| formula | symmetry | case | functional | result |
|---|---|---|---|---|
| Cs$_4$Zn$_2$SnGeTe$_8$ | #22 | - | r2SCAN+rVV10 | magnetic moment 0.00 μB/atom |
| Zr$_4$BeB$_7$ (zirconium beryllium boride) | #187 | spin-orbit: if heavy | r2SCAN meta-GGA | phonon-limited resistivity at 300 K along the best direction in r2SCAN, with any correction for spin-orbit coupling 7.24 μΩ cm; ratio of the highest to the lowest resistivity by direction in r2SCAN, with any correction for spin-orbit coupling 1.16; phonon-limited resistivity at 77 K by Ziman's formula in r2SCAN, with any correction for spin-orbit coupling 0.39 μΩ cm; rise of the phonon-limited resistivity with temperature at 300 K 0.504 % per K; Drude lifetime of the electrons at 300 K in r2SCAN, with any correction for spin-orbit coupling 27.6 fs; plasma energy in r2SCAN, with any correction for spin-orbit coupling 4.83 eV |
| Cs4Mg7Ge6Sb10 | R3c | - | r2SCAN+rVV10 | shear modulus 21 GPa; Young's modulus 52 GPa |
| intermetallic WRe | #129 | - | DFT (PBEsol) | formation energy 0.13 eV/atom |
| NaCd$_2$AlTe$_4$ (sodium cadmium aluminum telluride) | #31 | - | an optimally tuned hybrid with spin-orbit coupling | calculated band gap 2.54 eV |
| V2W2O11 | Cmm2 | - | r2SCAN+U | magnetic moment 0.00 μB/atom |
| trifluorosulfonium tetrafluoroborate ((SF$_3$)(BF$_4$)) | #160 | - | HSE06 hybrid DFT | calculated band gap 7.82 eV |
| SnGeSeS | #31 | - | r2SCAN meta-GGA | density-of-states mass of the electrons 0.55 mₑ; density-of-states mass of the holes 1.71 mₑ; electrons' least distance to the next band, among the states near their edge 1.53 eV; electron mass in the lightest direction 0.09 mₑ; electron mass in the heaviest direction 1.48 mₑ; distance from the electrons' edge to the other spin's 0.00 eV |
| Cd$_6$InSb$_4$I$_3$ | #146 | - | G0W0 with spin-orbit coupling | calculated band gap 1.15 eV |
| CaAs$_2$O$_6$ | #162 | temperature: 300 | HSE06 hybrid DFT | lattice thermal conductivity along c at 300 K by the Boltzmann equation in HSE06 7.50 W/(m K) |
| HgGe$_6$SiSb$_2$ | #119 | - | r2SCAN meta-GGA | density 5.82 g/cm³; energy above competing phases 93 meV/atom; cohesive energy 3.26 eV/atom; states at Fermi level 0.20 per eV per atom |
| Ba$_2$Ir$_3$Si$_5$ (barium iridium silicide) | #72 | - | r2SCAN meta-GGA | density 8.71 g/cm³; cohesive energy 5.49 eV/atom; states at Fermi level 0.471 per eV per atom |